1. Mn4LiO8 in Cm: r2SCAN+U largest local moment 3.34 μB, magnetic polarization J 0.00 T, energy change from FM to the most stable non-FM ordering -9 meV per magnetic atom
2. B19 PdTi: r2SCAN (remark: the magnetic order is undecided) largest local moment 0.70 μB, magnetic polarization J 0.00 T, Fermi-level spin polarization magnitude 0.00 %, energy change from FM to the most stable non-FM ordering -2 meV per magnetic atom
3. In2MnHg4Te8 in I-4m2: r2SCAN+rVV10 largest local moment 4.35 μB, magnetic polarization J 0.00 T, energy change from FM to the most stable non-FM ordering -14 meV per magnetic atom
4. W8TiBa7O32 in P1: B3LYP (remark: the magnetic order is undecided) largest local moment 1.40 μB, magnetic polarization J 0.03 T